First-principles data

When the ligand transfer Cl* + H(Me2amd) → Me2amd* + HCl (Me2amd = N,N'-dimethylacetamidinate), which hands Me2amd to a top Ni atom (originally bonded to 5 Cl) on NiCl2 (10-14) (surface area of 1.44 nm² per cell) is calculated with r2SCAN+rVV10 (remark: the saddle may be that of another motion), the N-Ni separation at the saddle point (bond formed in the reaction) is 1.97 Å, the H-Cl separation at the saddle point (bond formed in the reaction) is 1.30 Å, the r(H-N) at the TS, bond broken is 2.91 Å, the Cl–Ni distance at the saddle point, shorter of two bonds broken by the reaction is 2.69 Å, the Cl-Ni distance at the transition state, a bond that the reaction breaks, longer of two is 2.85 Å and the lower-bound estimate of the imaginary harmonic frequency at the transition state is 181 cm-1.